rev-vdW-DF2 gives the (010) AgH₃NBr surface (P2₁/m) (5.9 Å film) (remark: doubtful: it includes the strain energy of another functional's geometry) a specific surface energy of 0.2 J m-2. PET-OMat-S (machine-learned potential) gives Mg₂Pd₃Zn₄ (C2/m) an incompressibility of 96 GPa.